Simulation summary

compound, system, theory, remark, net Ir growth per cycle (100 °C) [atoms/nm²], net Ir growth per cycle (200 °C) [atoms/nm²]
IrCp(CO)2/O2 thermal ALD process for Ir on Ir(211), "doses: 10 Pa for 2 s then 100 Pa for 10 s, with 5 s purges", a mean-field microkinetic model on RPBE//rev-vdW-DF2 (worse than guessing on published processes), "this model missed its lab check; every site acts as a step edge in the model; the precursor already loosens a ligand as it lands; the model has no sink for the precursor's carbon, so any that stays limits growth; etching, with solid C favoured; that may be false, as this functional puts deposition too far uphill; etching may be this functional's error", -0.41, -6.9